Simulation summary

With r²SCAN, we obtain for a C-for-N substitution (site 3 of 5) in ordered Sc0.75In0.25N (space group Pmmm) (1-in-16 replacement) (remark: doubtful: the moment doesn't fit the electron count, so bands are partly filled on this k-mesh) a net spin magnetization integrated over the cell of 0.753 Bohr magnetons and a largest on-site spin moment of 0.216 Bohr magnetons. Calculations on the phenacite-type Ge3N4 (0001) surface (film 6.2 angstroms in thickness) with LDA (remark: doubtful: it includes the strain energy of another functional's geometry) yield a surface energy σ of 2.19 J m-2.